Simulation summary

| crystal | symmetry | case | method | theoretical band gap [eV] |
|---|---|---|---|---|
| AlIn3ScN5 | R3m, #160 | uniaxial ε_[1-100] = +3%, ε_⊥ = 0 | TM | 0.39 |
| RhLaMgSi2 | I-4m2, #119 | - | DFT (r2SCAN) | 0.00 |